Simulation summary

Q: What does HISS give for an O vacancy plus 2 H near the a-SiO2/a-InGaZnO4 heterointerface, model 2 (depth in a-InGaZnO4 = 1.3 Å, relative to interface 2) (remark: one site in one model; a metastable level in HSE06; the glass itself may hold the carrier; the passivant doesn't stay bonded at the defect; the same calculation in HSE06 missed its lab check)?
A: The Fermi level above the amorphous InGaZnO4 VBM at which charge states +1 and 0 have equal formation energy is 2.71 eV.

Task: estimate the TASK result for interstitial O atom in the vicinity of the a-Al2O3/a-InGaZnO4 interface (5.3 Å into the amorphous InGaZnO4 from interface 2, bonded to 1 Ga + 1 O + 1 Zn at charge +2, bonded to 1 Ga + 2 In at charge -2) (remark: one site in one model; the glass itself may hold the carrier; the same calculation in HSE06 missed its lab check).
Answer: Fermi level above the amorphous InGaZnO4 VBM at which charge states +1 and 0 have equal formation energy 0.58 eV